Calculated properties

formula; symmetry; case; functional; remark; result
4H-SiC; P63mc; B on Si's site next to interstitial O, 4H polytype, charge 0, spin 1/2, on the hexagonal site of Si, about C1 symmetry, nucleus: C with 1 O at 1.44 Å and 3 Si at 1.86 to 1.88 Å, 3.62 Å from the atom with the most spin; hybrid DFT (HSE06); -; "isotropic ¹³C hyperfine coupling constant 11.4 MHz; ¹³C anisotropic hyperfine parameter b (A∥ = a + 2b) 3.46 MHz; net unpaired spin inside the atomic Voronoi polyhedron 0.022 electrons; s-projected spin magnetization within the atom's PAW sphere 0.002 electrons; integrated p spin density inside the atomic PAW sphere 0.014 electrons"
interstitial H in amorphous In-Ga-Zn oxide (In:Ga:Zn = 2:1:1); -; mean over 4 sites with 1 In + 1 Ga around the site; hybrid DFT (HSE06); "a learned potential made the glass; probably too shallow; leaves out levels buried in the valence band"; position of the filled H Kohn–Sham state relative to the CBM at charge -1 -2.04 eV
amorphous In-Ga-Zn-O (In:Ga:Zn = 3:2:1); -; "O atom (bonded to 1 In and 2 Ga; 2.53 Å from the defect) at an O vacancy holding one H (charge -1; as H on metal; the missing O was bonded to 2 In and 2 Ga; nearest metals In at 2.0 Å, In at 2.3 Å, Ga at 2.3 Å, Ga at 2.3 Å and In at 2.9 Å)"; HSE06 on r²SCAN geometries; "such values missed their lab check; a learned potential made the glass; it may ionize in a larger cell; metals trap two of the electrons, and in HSE06 such forms are almost never as stable as charge +1"; electric quadrupole coupling constant C_Q of the O-17 nucleus 3.89 MHz
gaseous Mg(tBu)Cl; -; name: (tert-butyl)chloromagnesium; ωB97M-V//ωB97X-D3(BJ); -; "contribution of carbon 2p atomic orbitals to the molecular orbital that loses an electron on vertical ionization 60 %; contribution of hydrogen 1s atomic orbitals to the molecular orbital that loses an electron on vertical ionization 19 %; contribution of magnesium 3s atomic orbitals to the molecular orbital that loses an electron on vertical ionization 10 %; contribution of chlorine 3p atomic orbitals to the molecular orbital that loses an electron on vertical ionization 4 %; root-mean-square radius of the orbital emptied on vertical ionisation 1.8 Å"
O vacancy near the Al2O3/cation-terminated In0.5Ga0.5As(001) interface; -; 0.8 Å into the amorphous Al2O3 from interface 2, the lower cation-terminated (001) face of In0.5Ga0.5As against Al2O3, at a site bonded to 1 Al + 1 Ga + 1 In; hybrid DFT (HSE06); "one site in one model; one charge is only metastable; includes a wider rearrangement of the stack; this method missed its lab check"; "E(0/-1) − EV, with EV of amorphous Al2O3 2.95 eV; E_CBM(a-Al2O3) − ε(0/-1) 2.49 eV; (0/-2) charge transition level above the VBM of In0.5Ga0.5As 0.99 eV; conduction band minimum of In0.5Ga0.5As minus the (0/-2) charge transition level -0.47 eV; E(0/-2) − EV, with EV of amorphous Al2O3 2.95 eV; E_CBM(a-Al2O3) − ε(0/-2) 2.49 eV"
bare W(110); -; reaction Hf(OiPr)4 → Hf(OiPr)3* + OiPr* (Hf(OiPr)4 = tetraisopropoxohafnium), 1.48 nm² cell, gas at 10 Pa; transition-state theory on rev-vdW-DF2//r²SCAN+rVV10; "this method missed its lab check on sticking probabilities; a lower path may exist"; log10 of the surface reaction rate constant relative to the adsorbed state, k in s⁻¹, T = 250 °C 8.8
gas-phase ion-pair formation e⁻ + InH(OiPr) → InH⁻ + OiPr⁺ (rearranged) + e⁻; -; -; r²SCAN-D4//ωB97X-D3(BJ); not checked against measurements; Eth (thermochemical, 0 K) 7.21 eV
gas-phase reaction SiMe3(hfac) → SiMe3 + hfac; -; hfac: hexafluoroacetylacetonato; ωB97M-V//PBE0-D3(BJ); not checked against measurements; "DH_298 (bond dissociation enthalpy) 455.8 kJ/mol; ΔrG (298 K, 1 bar) 397 kJ/mol; ΔrG (500 K, 1 bar) 355 kJ/mol; ΔrG (700 K, 1 bar) 313 kJ/mol"
single Sb adatom on α-cristobalite SiO2(101) with 4.9 F per nm²; -; without surface reaction; HSE06+D3(BJ)//r²SCAN+rVV10; the same calculation in r2SCAN+rVV10 missed its lab check; adatom adsorption energy vs. free atom, sign chosen so that positive means bound 0.25 eV
the reaction SiO* → O* + Si* on Ir(111); -; -; rev-vdW-DF2; not checked against measurements; reaction energy at infinite separation of the adsorbed species 0.48 eV
anatase (TiO2)_8 containing 1 substitutional Si at Ti positions; -; (101) epilayer with 0% biaxial strain, sp. gr. P-42m; DFT (LDA); not checked against measurements; calculated electronic band gap 1.77 eV
gas-phase reaction Hf(OMe)3(OtBu) → Hf(OH)(OMe)3 + Me2C=CH2; -; -; ωB97M(2)//PBE0-D3(BJ); not checked against measurements; reaction enthalpy ΔHr at T = 298 K 75.5 kJ/mol
loss of one Cl atom from adsorbed AlClI to the Al/Co-terminated CoAl(110) surface, leaving AlI* and Cl*; -; -; harmonic transition-state theory on rev-vdW-DF2; "this method missed its lab check on barriers; a bond is so stretched that an adsorbate may be little more than its pieces; the barrier may be far too high, as the path may not begin at the reactant's lowest pose"; "log10 of the rate constant of the forward reaction in s⁻¹ at 200 °C 1.9; log10 of the rate constant of the forward reaction in s⁻¹ at 300 °C 3.7; log10 of the rate constant of the forward reaction in s⁻¹ at 400 °C 5.0"
gas-phase ion-pair dissociation e⁻ + CF3CHFCHF2 → CHF2CFCF3⁺ + H⁻ + e⁻; -; parent molecule: 1,1,1,2,3,3-hexafluoropropane; PBE0-D3(BJ)//ωB97X-D3(BJ); not checked against measurements; Eth (thermochemical, 0 K) 13.29 eV
clean Cu(111) surface versus an a-HfO2 surface with 6.7 OH groups per nm²; -; "initial uptake of methoxo(methyl)bis(methylcyclopentadienyl)hafnium after the inhibitor trimethoxy(propyl)silane (100 Pa; a layer with a one-molecule gap in each cell wherever it stays), p_precursor = 10 Pa"; transition-state theory on r²SCAN+rVV10 (no better than guessing on published processes); "this method missed its lab check on sticking probabilities; first steps on ideal surfaces, not a film's selectivity; one patch of a glass that a learned potential made; the limits are for a further step that takes 1 s or no time; this approach missed its lab check on selectivity"; "lower estimate of log10 of the relative uptake rate, Cu(111) vs. HfO2, at T = 150 °C 11.0; upper limit of log10 of the uptake rate on Cu(111) over that on HfO2 at 150 °C 16.2"
an extra C atom in amorphous Ti42Si8N50; -; mean over cells, without zero-point energy; PBEsol on rescaled r²SCAN geometries; "not checked against measurements; the glass itself settled at a saddle, which makes this unsure; for H in metallic glasses such barriers are mostly above the measured ones; a learned potential made the glass"; activation energy of permeation (per atom, from diamond) 2.90 eV
CH2CHCHCCCH2 adsorbed on Al/Ir-terminated IrAl(110); -; -; detailed balance with unit sticking on RPBE//rev-vdW-DF2; the same calculation in rev-vdW-DF2 missed its lab check on binding energies; "log₁₀ of the desorption rate coefficient in s⁻¹ at 200 °C 1.7; log₁₀ of the desorption rate coefficient in s⁻¹ at 300 °C 5.0; log₁₀ of the desorption rate coefficient in s⁻¹ at 400 °C 7.3"
*SiH(CH3)2 → *Si(CH3)2 + *H over Mo(110); -; -; optB88-vdW//rev-vdW-DF2; the same calculation in rev-vdW-DF2 missed its lab check; forward activation barrier from the adsorbed reactant 0.18 eV
bare Ge(100) slab with buckled Ge–Ge dimers in p(2×2) periodicity; -; Ge2H6 adsorbed, cell footprint 1.28 nm², gas pressure set to 10 Pa; transition-state theory on HSE06-D3(BJ)//r²SCAN+rVV10; not checked against measurements; log10 of the fractional coverage of physisorbed or chemisorbed intact molecules in equilibrium with the gas at 250 °C, not counting reactions -4.8
titanium disilicide (TiSi2); Cmcm, orthorhombic; Si lattice sites left vacant at random, Si-site fraction 9%, overall site fraction 6.1/100, no phonons, direction-averaged; r²SCAN + Kubo-Greenwood on PBEsol geometries; not checked against measurements; "residual electrical resistivity 183 μΩ·cm; ratio of residual resistivity ρ0 to defect content 30 μΩ cm per % of sites"
product complex of the gas-phase reaction Si(CH3)2(N(CH3)2)2 + Si(OH)2(OSiH3)2 → Si(CH3)2(N(CH3)2)(OSi(OH)(OSiH3)2) + HN(CH3)2; -; "singlet; second reactant: a molecular model of a geminal silanol; surface modeled: silica"; r²SCAN-D4//ωB97X-D3(BJ); not checked against measurements; H_rel (298 K, separated reactants as zero) -128.4 kJ/mol
aqueous conversion of [Co(H3SiO4)(H2O)5]⁺ (octahedral, quartet, ligand bound by 1 O, protonated at O ×3) to [Co(H3SiO4)(H2O)4]⁺ (trigonal bipyramidal, quartet, ligand bound by 1 O, protonated at O ×3); -; "balanced by liquid water; ligand, in any protonation state: silicate"; LC-ωPBE-D3(BJ)/SMD//B3LYP-D4 with no outer waters; not checked against measurements; ΔG° at 25 °C 10.9 kJ/mol
EtSH adsorbed on Si(100)-(2×1), with one NH2 and one H on each dimer, and every NH2 on the same side of the row; -; coverage 0.85 per nm², intact; r²SCAN+rVV10; -; shortest hydrogen bond donated by surface N-H groups, H···S distance 2.66 Å
the gas-phase ion-pair formation e⁻ + SiF3(hfac) → SiF3⁺ + hfac⁻ + e⁻; -; hfac: hexafluoroacetylacetonato; r²SCAN-D4//ωB97X-D3(BJ); not checked against measurements; Eth (thermochemical, 0 K) 9.65 eV